Computed values

compound & system & functional & remark & result \\
\hline
reaction Si(SiH$_3$)$_2$(OH)-SiH$_3$ + OH⁻ (Si-Si cleavage, aqueous, Si cluster model) & 1 further explicit water, etchant at 1 mol/L, associative path & r2SCAN-D4/SMD//B3LYP-D4 & this method missed its lab check; with so few waters the separated reactants lie too high, so the etchant seems too reactive & Gibbs energy of the reactant complex relative to the separated reactants (25 °C) -44.4 kJ/mol; Gibbs energy of the first transition state relative to the separated reactants (Si-O forms and H transfer, 25 °C) 18.0 kJ/mol; Gibbs energy of the first intermediate relative to the separated reactants (adduct, 25 °C) -18.5 kJ/mol; Gibbs energy of the second transition state relative to the separated reactants (Si-Si breaks, 25 °C) -1.6 kJ/mol; Gibbs energy of the second intermediate relative to the separated reactants (with the bond broken and a new group on the center, 25 °C) -23.6 kJ/mol; Gibbs energy of the third transition state relative to the separated reactants (H transfer, 25 °C) -25.1 kJ/mol \\
a-InGaZnO$_4$ & O atom (bonded to 2 In and 1 Ga; 3.02 Å from the defect) at interstitial H (charge -1; as a hydroxyl; nearest metals Ga at 2.4 Å, Ga at 2.4 Å, Zn at 2.6 Å, Zn at 3.1 Å and Zn at 3.1 Å) & LAK on r2SCAN geometries & such values missed their lab check; a learned potential made the glass; metals trap two of the electrons, and in HSE06 such forms are almost never as stable as charge +1; includes a lasting rearrangement of the glass & quadrupole coupling C_Q of ¹⁷O 4.94 MHz \\